Calculated properties

Calculations on SrCa2LaNi (P4/mmm) with PET-OMat-S (machine-learned potential) yield a lowest optical phonon at the zone centre (negative if imaginary) of 48.55 cm⁻¹.